With DFT-r2SCAN, we obtain for an O atom (bonded to 2 In and 1 Zn; 3.44 Å from the defect) at interstitial H (charge +1; as a hydroxyl; nearest metals Zn at 2.5 Å, In at 2.6 Å, In at 2.7 Å, Zn at 2.9 Å and In at 3.1 Å) in amorphous In-Ga-Zn oxide (In:Ga:Zn = 2:1:2) (remark: not checked against measurements; a learned potential made the glass; without the cell's charged background, about 0.2 eV higher per unit of positive charge; with the core hole its sign may differ) an initial-state O 1s binding-energy shift (relative to its element's mean in the defect-free film) of -0.48 eV and an initial-state O 1s binding-energy shift (relative to the same atom without the defect) of 0.06 eV. Calculations on an O atom (bonded to 2 In, 1 Ga and 1 Zn; 3.19 Å from the defect) at an O vacancy (charge 0; the missing O was bonded to 1 In and 2 Zn; nearest metals Zn at 1.6 Å, Zn at 1.6 Å, In at 2.1 Å, Zn at 2.8 Å and In at 3.0 Å) in amorphous oxide with a metal composition of In:Ga:Zn = 1:1:2 with DFT-r2SCAN (remark: not checked against measurements; a learned potential made the glass; with the core hole its sign may differ) yield an initial-state O 1s binding-energy shift (relative to its element's mean in the defect-free film) of 0.00 eV and an initial-state O 1s binding-energy shift (relative to the same atom without the defect) of 0.02 eV. With DFT-r2SCAN, we obtain for an O atom (bonded to 1 In and 3 Zn; 3.10 Å from the defect) at interstitial H (charge +1; as a hydroxyl; nearest metals Zn at 2.3 Å, Zn at 2.4 Å, Zn at 2.5 Å, Zn at 2.8 Å and In at 3.3 Å) in amorphous indium-zinc oxide (1:3 In:Zn) (remark: not checked against measurements; a learned potential made the glass; includes a lasting rearrangement of the glass; without the cell's charged background, about 0.2 eV higher per unit of positive charge; with the core hole its sign may differ) an initial-state O 1s binding-energy shift (relative to its element's mean in the defect-free film) of 0.15 eV and an initial-state O 1s binding-energy shift (relative to the same atom without the defect) of 0.17 eV. Calculations on an O atom (bonded to 4 Zn; 3.90 Å from the defect) at interstitial H (charge -1; as H on metal; nearest metals In at 1.9 Å, Zn at 2.0 Å, In at 2.2 Å, In at 3.2 Å and In at 3.2 Å) in amorphous indium-zinc oxide (1:2 In:Zn) with DFT-r2SCAN (remark: not checked against measurements; a learned potential made the glass; usually not the lowest form at this charge; without the cell's charged background, about 0.2 eV higher per unit of positive charge; with the core hole its sign may differ) yield an initial-state O 1s binding-energy shift (relative to its element's mean in the defect-free film) of 0.18 eV and an initial-state O 1s binding-energy shift (relative to the same atom without the defect) of -0.08 eV. With DFT-r2SCAN, we obtain for an O atom (bonded to 2 In and 2 Zn; 3.87 Å from the defect) at interstitial H (charge +1; as a hydroxyl; nearest metals Zn at 2.3 Å, In at 2.6 Å, In at 2.7 Å, In at 2.8 Å and In at 3.0 Å) in amorphous indium-zinc oxide (2:1 In:Zn) (remark: not checked against measurements; a learned potential made the glass; without the cell's charged background, about 0.2 eV higher per unit of positive charge; with the core hole its sign may differ) an initial-state O 1s binding-energy shift (relative to its element's mean in the defect-free film) of 0.21 eV and an initial-state O 1s binding-energy shift (relative to the same atom without the defect) of 0.30 eV. With DFT-r2SCAN, we obtain for an O atom (bonded to 3 Ga; 2.73 Å from the defect) at interstitial H (charge +1; as a hydroxyl; nearest metals Ga at 2.5 Å, In at 2.6 Å, In at 2.9 Å, Ga at 3.1 Å and Ga at 3.2 Å) in amorphous indium-gallium oxide (1:1 In:Ga) (remark: not checked against measurements; a learned potential made the glass; without the cell's charged background, about 0.2 eV higher per unit of positive charge; with the core hole its sign may differ) an initial-state O 1s binding-energy shift (relative to its element's mean in the defect-free film) of -0.32 eV and an initial-state O 1s binding-energy shift (relative to the same atom without the defect) of 0.17 eV. With DFT-r2SCAN, we obtain for an O atom (bonded to 1 In and 2 Ga; 3.13 Å from the defect) at an O vacancy holding one H (charge -1; as H on metal; the missing O was bonded to 1 In and 2 Ga; nearest metals Ga at 1.3 Å, Ga at 2.0 Å, In at 2.2 Å, Ga at 3.5 Å and Ga at 3.6 Å) in amorphous In-Ga oxide (In:Ga = 1:5) (remark: not checked against measurements; a learned potential made the glass; metals trap two of the electrons, and in HSE06 such forms are almost never as stable as charge +1; without the cell's charged background, about 0.2 eV higher per unit of positive charge; with the core hole its sign may differ) an initial-state O 1s binding-energy shift (relative to its element's mean in the defect-free film) of -0.30 eV and an initial-state O 1s binding-energy shift (relative to the same atom without the defect) of -0.04 eV. Calculations on an O atom (bonded to 2 In and 2 Zn; 3.96 Å from the defect) at two interstitial H from a split H2 (charge 0; as one H on metal and a hydroxyl; the metals nearest to either H are Zn at 1.6 Å, Ga at 2.4 Å, Zn at 2.5 Å, Ga at 2.6 Å and Zn at 2.7 Å) in low-density a-InGaZnO4 (ρ = 5.53 g/cm³) with DFT-r2SCAN (remark: not checked against measurements; a learned potential made the glass; with the core hole its sign may differ) yield an initial-state O 1s binding-energy shift (relative to its element's mean in the defect-free film) of -0.07 eV and an initial-state O 1s binding-energy shift (relative to the same atom without the defect) of 0.12 eV. With DFT-r2SCAN, we obtain for an O atom (bonded to 1 In and 3 Zn; 3.35 Å from the defect) at interstitial H (charge -1; as H on metal; nearest metals Zn at 1.7 Å, Zn at 1.8 Å, Zn at 1.9 Å, Zn at 2.4 Å and Ga at 3.1 Å) in amorphous In-Ga-Zn oxide (In:Ga:Zn = 1:3:6) (remark: not checked against measurements; a learned potential made the glass; usually not the lowest form at this charge; includes a lasting rearrangement of the glass; without the cell's charged background, about 0.2 eV higher per unit of positive charge; with the core hole its sign may differ) an initial-state O 1s binding-energy shift (relative to its element's mean in the defect-free film) of -0.16 eV and an initial-state O 1s binding-energy shift (relative to the same atom without the defect) of 0.13 eV. With DFT-r2SCAN, we obtain for an O atom (bonded to 2 Ga; to 3 Ga without the defect; 2.53 Å from the defect) at an O vacancy (charge +2; the missing O was bonded to 3 Ga; nearest metals Ga at 2.4 Å, Ga at 2.5 Å, Ga at 2.7 Å, Ga at 3.1 Å and Ga at 3.7 Å) in amorphous-phase Ga2O3 (remark: not checked against measurements; a learned potential made the glass; includes a lasting rearrangement of the glass; without the cell's charged background, about 0.2 eV higher per unit of positive charge; with the core hole its sign may differ) an initial-state O 1s binding-energy shift (relative to its element's mean in the defect-free film) of -0.10 eV and an initial-state O 1s binding-energy shift (relative to the same atom without the defect) of -0.12 eV. Calculations on an O atom (bonded to 2 Ga and 2 Zn; 3.49 Å from the defect) at an O vacancy holding one H (charge +1; as H on metal; the missing O was bonded to 2 Ga and 1 Zn; nearest metals Ga at 1.6 Å, Zn at 2.6 Å, Ga at 2.7 Å, Ga at 2.9 Å and Ga at 3.1 Å) in amorphous oxide with a metal composition of In:Ga:Zn = 1:2:1 with DFT-r2SCAN (remark: not checked against measurements; a learned potential made the glass; without the cell's charged background, about 0.2 eV higher per unit of positive charge; with the core hole its sign may differ) yield an initial-state O 1s binding-energy shift (relative to its element's mean in the defect-free film) of 1.00 eV and an initial-state O 1s binding-energy shift (relative to the same atom without the defect) of 0.20 eV. With DFT-r2SCAN, we obtain for an O atom (bonded to 3 Ga; 2.72 Å from the defect) at interstitial H (charge -1; as H on metal; nearest metals Zn at 1.7 Å, Ga at 1.7 Å, Zn at 2.8 Å, Ga at 3.1 Å and Ga at 3.1 Å) in amorphous gallium-zinc oxide (5:1 Ga:Zn) (remark: not checked against measurements; a learned potential made the glass; usually not the lowest form at this charge; without the cell's charged background, about 0.2 eV higher per unit of positive charge; with the core hole its sign may differ) an initial-state O 1s binding-energy shift (relative to its element's mean in the defect-free film) of -0.39 eV and an initial-state O 1s binding-energy shift (relative to the same atom without the defect) of -0.10 eV.